According to r2SCAN ΔSCF on r2SCAN+rVV10 geometries, an N atom (in a molecule with no bond to the surface; bonded to 2 C and Hf; one of 4 alike) of intact adsorbed Hf(NEt2)4 on TMS-functionalized α-cristobalite SiO2(101) with 2.4 O-TMS and 2.4 OH per nm² (surface concentration Γ = 0.61 nm⁻²) (remark: its lab check passed, but had no case like this; one of several forms of this termination) has a N 1s core ionization energy (relative to the vacuum level of the surface with no adsorbate, calibrated using one experimental peak) of 401.81 eV.
According to harmonic transition-state theory on r2SCAN+rVV10//rev-vdW-DF2, the surface reaction Hf(NH2)Br3_ads → Hf(NH2)Br2_ads + Br_ads on HfN(100), Hf/N termination (remark: the same calculation in rev-vdW-DF2 missed its lab check on barriers) has a log10 of the forward rate coefficient in s⁻¹ at 200 °C of 3.7, a log10 of the forward rate coefficient in s⁻¹ at 300 °C of 5.4, a log10 of the forward rate coefficient in s⁻¹ at 400 °C of 6.5 and a lg(k_rev/s⁻¹) at 300 °C, site-normalised, unit coverages of 9.6.
According to TASK on r2SCAN geometries, wurtzite CdS (P63mc) with Ga on 6.25% of the Cd sites (1.2×10²¹ cm⁻³) (periodic array of neutral dopants, at the undoped r2SCAN+rVV10 lattice, no spin-orbit coupling) (remark: the same calculation in HSE06 missed its lab check) has a rigid-band blue shift of the absorption edge of the undoped host at the same electron density of 1.312 eV, a rigid-band conductivity effective mass of the pure host at the same free-electron density of 0.530 m₀ and a ħω_p (unscreened, undoped host in the RBA, equal electron density) of 1.80 eV.
At the RPBE on r2SCAN+rVV10 geometries level, a shorted capacitor of polar (Pca21) HfO2 (001) between Mo(110) electrodes (8 cation planes thick, bcc Mo strained to fit the film, abrupt single-domain model, polarization counted from cubic fluorite, with 1/2 O removed for each outermost cation at its top interface) (remark: not checked against measurements; such voltages were far off in lab checks, mostly with the wrong sign) shows a built-in bias from the top-minus-bottom electron barrier difference at zero electric displacement of -0.73 V.
According to r2SCAN+rVV10, one triplet O2 molecule in borosilicate glass with an atomic ratio B:Si = 4:15 (modeled as Si30B8O72) (at one cell's bottleneck, in a ring of 8 Si and 8 O atoms, centred 1.98 Å from the nearest atom of the undisturbed glass, closest contact O to B 2.60 Å, at the transition state) (remark: the glass is a bond-switching model; the search can miss sites where the gas takes an electron or reacts) has a QTAIM charge of the molecule of -0.03 e, an on-molecule spin as a fraction of the free-molecule spin (S/S_free) of 0.98, a bond length of the molecule of 1.224 Å, a maximum displacement magnitude among the glass matrix atoms of 0.61 Å and a glass strain energy of 0.34 eV.
According to DFT (r2SCAN), a pair made of carbon at the oxygen position and tantalum at the zirconium position in m-zirconium dioxide (defect charge -1, O site with CN = 4, host d(O–Zr) = 2.15–2.27 Å) has an atoms-in-molecules (AIM) charge of one zirconium atom 3.0 Å from the defect's center of 2.57 e, a 2-atom average of the O net atomic charge (Bader) at 3.2 Å from the defect center of -1.29 e, a 2-atom average of the O net atomic charge (Bader) at 3.4 Å from the defect center of -1.30 e, an atoms-in-molecules (AIM) charge of one oxygen atom 3.5 Å from the defect's center of -1.36 e, an atoms-in-molecules (AIM) charge of one oxygen atom 3.7 Å from the defect's center of -1.36 e and an atoms-in-molecules (AIM) charge of one oxygen atom 4.4 Å from the defect's center of -1.31 e.
According to RPBE, an isolated Ag adatom on strained W(110) (in-plane εxx = εyy = −1.5%) (remark: the same calculation in r2SCAN+rVV10 missed its lab check on metal adatoms) has an Ead, free-atom reference (negative for exothermic adsorption) of -2.306 eV.
According to r2SCAN-D4/SMD//B3LYP-D4, aqueous-phase scission of the germanium–silicon bond in Ge(SiH3)(OH)2-SiH3 (a molecular model for SiGe) by HF (6 added explicit waters, c(etchant) = 1 mol/L, direct no-adduct path instead of the lowest path located) (remark: this method missed its lab check; ωB97M-V's barriers for Ge and SiGe are far above those from measured etch rates) has an overall free-energy barrier ΔG‡ (25 °C, largest climb from the reactants or any earlier minimum) of 141.7 kJ/mol.
At the HSE06-D3(BJ)//r2SCAN+rVV10 level, the ligand transfer F* + AlCl2(CH3) → Cl* + AlFCl(CH3), which hands Cl to a top Al atom (originally bonded to 3 O and 3 F) on fluorinated alpha-Al2O3(0001), 15.3 F/nm² (1.37 nm² supercell) (remark: not checked against measurements) shows a pre-reaction adsorption energy, negative for a bound state of -0.51 eV and an E_rxn for the most stable form of the surface found, isolated reactants to isolated products of 0.78 eV.
According to DFT (LDA), polar orthorhombic (Pca21) ZrO2 with Zn on 6.25% of the cation sites and Mo on 6.25% of the cation sites (stress-free, one quasi-random Zr28Zn2Mo2O64 cell, uniform polarization reversal with the polar and spacer layers swapping roles) (remark: not checked against measurements) has an energy barrier for polarization reversal of 41.0 meV per formula unit, an energy offset of the reversed-polarization state from the starting state, without dopant migration of 8.1 meV per formula unit and a half the switched polarization along c of 55.9 μC/cm2.
At the DFT-PBEsol level, the clean AlN(10-10) surface with an adsorbed Re_4 cluster (no chemical reaction with the support) (remark: the same calculation in r2SCAN+rVV10 missed its lab check) shows a ΔE(upright or heaped − flat-lying) of 0.65 eV.
According to r2SCAN on HSE06 geometries, Ir on Si's site in 4H-SiC (P63mc) (4H polytype, charge -2, spin 3/2, on the hexagonal site of Si, about C3v symmetry, nucleus: C with 3 Si at 1.82 to 1.83 Å and 1 Ir at 2.06 Å, 2.06 Å from the atom with the most spin, mean of 3 alike) (remark: in a test radical the isotropic part was over 25% off the all-electron value) has a carbon-13 contact hyperfine coupling of 2.93 MHz and a b(¹³C) (where A∥ = a + 2b) of 3.35 MHz.
According to DFT (r2SCAN), molybdenum at the Σ27 (115)[1-10] symmetric tilt boundary in face-centered cubic copper (most compressed Cu substitutional site, solute coverage 1/1.00 nm⁻²) (remark: this method missed its lab check) has a segregation energy from substitutional solution in bulk copper (negative when the solute is bound) of 0.26 eV.
According to BEEF-vdW on rescaled rev-vdW-DF2 geometries, an interstitial N atom just below the stepped (10-15) surface of ruthenium (4.9 N/nm² adlayer (5 per cell), weakest-bound atom placed in its most stable position at most 2.15 Å beneath the surface, all others adsorbed) (remark: the same calculation in rev-vdW-DF2 missed its lab check on pure metals) has an energy relative to the adsorbed state N* of 1.23 eV.
According to LAK on r2SCAN geometries, hexagonal wurtzite CdSe (P6₃mc) containing 4.9×10²⁰ Al per cm³ on Cd sites, 2.78% of them (ordered neutral dopants, r2SCAN+rVV10 lattice parameters of the pristine host, spin-orbit coupling neglected) (remark: the same calculation in HSE06 missed its lab check) has a rigid-band blue shift of the absorption edge of the undoped host at the same electron density of 1.159 eV, a rigid-band conductivity effective mass of the pure host at the same free-electron density of 0.337 m₀ and a ħω_p (unscreened, undoped host in the RBA, equal electron density) of 1.41 eV.
At the hybrid DFT (HSE06) level, Al on C's site next to a vacancy of C in C (Fd-3m) (charge -1, spin 1, about D3d symmetry, nucleus: C with 4 C at 1.54 to 1.55 Å, 2.46 Å from the atom with the most spin, mean of 6 alike) shows a carbon-13 contact hyperfine coupling of 5.02 MHz, a b(¹³C) (where A∥ = a + 2b) of 1.09 MHz, a spin-up minus spin-down electron count in the atom's Voronoi cell of 0.015 electrons, a s-orbital spin population in the atom's PAW sphere of 0.002 electrons and a net p-electron spin within the atom's projector augmented-wave sphere of 0.010 electrons.